Y7ScZr8N16 (P-1, no. 2) / r2SCAN / E_form: -2.0 eV atom⁻¹